First-principles data

## Janus SnSSe (space group P3m1), sheet, 1 layer
PBE0@PBE results
remark: doubtful
VBM depth below vacuum: 7.23 eV